First-principles data

According to DFT-PBEsol, Ti2Au2AlTl (P-4m2, No. 115) has a Debye temperature ΘD from the average sound velocity of 265.5 K.
At the DFT-HSE06 level, Sc3AsOS2 (C2/m) shows a calculated band gap Eg of 0.62 eV.
At the DFT-HSE06 level, NaAg2TlSe2 (P-3m1, No. 164) shows an electron effective mass of 0.09 m₀.
At the PET-OMat-S (machine-learned potential) level, Lu4Te3S4 (C2/m, No. 12) shows a bulk modulus K of 54 GPa.
At the DFT-PBEsol level, BaYAgTe3 (Cmcm, No. 63) shows a Debye temperature ΘD from the average sound velocity of 188.2 K.
According to DFT-r2SCAN, Ag2Ta2Se5S (Cm) (+1% uniaxial strain along [010]) has an atomic volume of 21.1 Å^3/atom.
According to DFT-PBEsol, MnZn2 (Pmn21, No. 31) has a density of states N(E) averaged over approximately EF ± 0.4 eV of 0.653 states/eV per atom and a maximum atom-resolved spin moment of 2.930 Bohr magnetons.
At the r2SCAN+D3(BJ) level, CN2OSe2 (P212121, No. 19) (under 4 GPa) shows a cell parameter a of 4.255 Å, a lattice parameter b of 8.123 Å, a unit cell dimension c of 10.53 Å, a mass per unit volume of 3.904 g/cc, an avg. NN distance rNN of 1.536 Å and a shortest C nearest-neighbour distance of 1.165 Å.